Computed values

At the r2SCAN+rVV10 level, a C atom (bonded to 3 H and C; 0.4 Å below the adsorbate-free surface's top heavy atom; one of 2 alike) of intact adsorbed AlEt3 on dried a-SiO2 with strained, exposed Si atoms and 1.4 free OH groups per nm² (coverage 0.69 per nm²) (remark: one small patch, and a learned potential made the glass; the surface is metastable, as it has a lower form; at best metastable, as a reacted form is lower) shows a length of the C–H bond of 1.10 Å and a bond length d(C-C) of 1.54 Å.